Computed values

Within rev-vdW-DF2, the reaction SiH<sub>3</sub>Cl* → SiH<sub>3</sub>* + Cl* on Ru/Si-terminated CsCl-type RuSi(110) precovered with 14.4 Si per nm² (simulation cell of 0.97 nm² in the surface plane) (remark: this method missed its lab check on clean surfaces' barriers; the surface itself rearranges) is found to have an E<sub>TS</sub> − E(separately adsorbed products) of 1.41 eV. Within DFT-PBEsol, the band of the rock of CH3 bonded to N (the 3rd highest in wavenumber of 3 such; 2 modes per cell) at the reacting site before the step O-H* + (O)2Hf(C5H5)(NMe2)* → (O)3Hf(C5H5)* + HNMe2 (earlier: HfCp(NMe2)3 binds at O-H and loses NMe2 as HNMe2, then the grafted group loses NMe2 as HNMe2 to another O-H) on amorphous SiO<sub>2</sub> surface with 4.1 OH groups per nm² (lateral cell size 1.5 nm²) (remark: not checked against measurements; one small patch, and a learned potential made the glass; rough, from few k-points) is found to have an IR intensity per cell summed over both in-plane directions of 7.4 km/mol.